Calculations on Ta3Mo5 in C2 with GGA-PBEsol yield an electronic density of states near the Fermi level (within about 0.2 eV) of 0.510 states/eV per atom, a Voigt–Reuss–Hill shear modulus of 106.0 GPa, a Young's modulus E in the Hill approximation of 279.3 GPa, a Poisson's ratio (Voigt–Reuss–Hill average) of 0.317, a polycrystalline longitudinal sound velocity of 5.480 km/s and a transverse sound velocity v_t of the polycrystalline aggregate of 2.834 km/s.
In experiments on WCaO4 (I41/a), the static permittivity is 10 (ceramic, microwave frequency, sintered 1150 C). Calculations on scheelite-type WCaO4 with r²SCAN+D3(BJ) yield a static ε_r of 10.4.
With MS2, we obtain for GaNb2 in No. 139 a volume per atom of 16.9 A^3/atom.
Calculations on ordered Cd0.2Zn0.8O in No. 160 (ε_biax = +1% in the (0001) plane) with GGA-PBEsol yield a softest optical mode frequency at q = 0 (negative if unstable) of 37.91 cm^-1.
With r²SCAN+D3(BJ)-ATM, we obtain for AlZnIrTi in No. 216 a volume per atom of 14.2 A^3/atom.
With GGA-PBEsol, we obtain for GaNa4I5 in No. 87 a formation energy per atom of -1.22 eV atom⁻¹.
Calculations on Ti2SnS5Te in P1 with HISS+SOC yield a theoretical smallest direct gap of 1.407 eV.
Calculations on TiZrSnC in P63mc with MACE-MPA-0 (machine-learned potential) yield a Voigt–Reuss–Hill shear modulus of 77.83 GPa, a Young's modulus E in the Hill approximation of 197.1 GPa, a second-order elastic constant C11 of 262.7 GPa, a second-order elastic constant C12 of 106.8 GPa, a second-order elastic constant C13 of 76.02 GPa and a second-order elastic constant C33 of 227.6 GPa.
With r²SCAN+D3(BJ)-ATM, we obtain for WVSe3Te in No. 156 a volume per atom of 21.9 A^3/atom.
Calculations on InBiO3 in No. 161 with r²SCAN yield a K_0 of 96 GPa.
With MEAM (force field), we obtain for Ni2Pt7 in No. 162 (ε_biax = +2.4% in the (11-20) plane) a softest optical mode frequency at q = 0 (negative if unstable) of 66.16 cm^-1.
With GGA-PBEsol, we obtain for ordered Cd0.25Zn0.75WO4 in No. 3 a Voigt–Reuss–Hill shear modulus of 46.79 GPa, a Young's modulus E in the Hill approximation of 126.9 GPa, a Poisson's ratio (Voigt–Reuss–Hill average) of 0.356, a polycrystalline longitudinal sound velocity of 5.126 km/s and a transverse sound velocity v_t of the polycrystalline aggregate of 2.425 km/s.
With GGA-PBEsol, we obtain for Cu2SrO2 in No. 141 (remark: without LO-TO splitting) a top zone-centre optical mode of 612 cm^-1.
With PBEsol+U, we obtain for MgBe2ZnSe2S2 in P2 a polycrystalline longitudinal sound velocity of 5.663 km/s, a transverse sound velocity v_t of the polycrystalline aggregate of 3.042 km/s and an elastic Debye temperature θ_D of 381.6 K.
Calculations on GaCdInF6 in No. 149 (+3.6% biaxial strain parallel to (0001), zero out-of-plane strain) with GGA-PBEsol yield an elastic strain energy of 16.21 meV/atom and an average in-plane normal stress (+ tensile, − compressive) of 3.993 GPa.
Calculations on PdHfGe2 in No. 123 with rev-vdW-DF2 yield an electronic density of states near the Fermi level (within about 0.2 eV) of 0.525 states/eV per atom and an average band velocity magnitude at E_F of 5.642 10⁵ m/s.